Calculated properties

freestanding (001)-oriented ZrO2 thin film 8 cation layers thick, cut from the ferroelectric orthorhombic Pca2_1 phase, polar axis c, with 2 H2O taken up on each face per 27 Å² cell, faces named by its polarization as cut / r²SCAN+rVV10 (remark: not checked against measurements; the film left that phase as it relaxed, and what it became depends on the search) / excess energy per surface area (mean of both faces, relative to the crystal and free H2O at 0 K): -0.128 J/m² / energy relative to the bulk monoclinic (P21/c) phase and free H2O at 0 K: 8.1 meV per cation
free-standing (001) slab of tetragonal (P42/nmc) HfO2 with 6 cation layers, indexed on a 3.6 × 3.6 × 5.2 Å cell, with 2 H2O taken up on each face per 25 Å² cell / r²SCAN+rVV10 (remark: not checked against measurements; the film left that phase as it relaxed, and what it became depends on the search) / excess energy per surface area (mean of both faces, relative to the crystal and free H2O at 0 K): -0.428 J/m² / energy relative to the bulk monoclinic (P21/c) phase and free H2O at 0 K: 14.5 meV per cation
a free-standing (0001) film of 6 cation layers cut from wurtzite (P63mc) GaN, 2×2 cell, with 2 × (NH2⁻ added on the positive face and H⁺ added on the negative face) per 35 Å² cell / r²SCAN+rVV10 (remark: not checked against measurements; unsure, as the film's gap is nearly or fully closed in r2SCAN+rVV10; includes the effect of the field from its faces' net charge) / excess energy per surface area (mean of both faces, relative to the crystal and free NH3 at 0 K): 1.380 J/m² / energy relative to the bulk wurtzite (P63mc) phase and free NH3 at 0 K: 252.2 meV per cation / energy change from the bare film (per pair of charges put on the faces, taking up NH3, negative if favorable): -4.662 eV